Within G0W0@r2SCAN + r2SCAN+rVV10 relaxation energies, interstitial N (N_i) in 1T-hafnium disulfide (remark: a lower state may be missing; a charge may not be stable; not converged with the cell's size; not checked against measurements) is found to have a transition level above valence band (+1/0) of 0.39 eV and a transition level above valence band (0/-1) of 0.28 eV.
Within optB88-vdW//rev-vdW-DF2, the reaction SiH3CH3* → SiH2CH3* + H* on Si-terminated PtSi(011) (axes b < a < c) precovered with 6.3 Cl per nm² (1.58 nm² cell) (remark: the same calculation in rev-vdW-DF2 missed its lab check on clean surfaces' barriers; the surface itself rearranges) is found to have an activation barrier from the adsorbed reactant of 0.64 eV, a reverse activation barrier from the separately adsorbed products of 0.59 eV and an energy of the transition state relative to the gas-phase reactant of 0.32 eV.
Within ωB97M-V/SMD//B3LYP-D4, the aqueous cleavage of the Ge-N bond of GeF3-NH2 (a cluster model of the oxidised surface of a nitride of Ge) by HF (3 further explicit waters, etchant at 1 mol/L, associative path) (remark: this method missed its lab check; no saddle was found, so a constrained structure stands in for it) is found to have an electronic energy of the first transition state relative to the separated reactants (Ge-F forms and 2 H transfers) of -19.4 kJ/mol.
Within RPBE//rev-vdW-DF2, AlI3* dissociating to AlI2* + I* on Al/Sc-terminated Al3Sc(111) at 2.5 Me-amd/nm² (2.03 nm² cell, Me-amd: N,N'-dimethylacetamidinate) (remark: an adsorbed state may be short-lived; it may split as it lands) is found to have an activation barrier from the adsorbed reactant of 0.19 eV.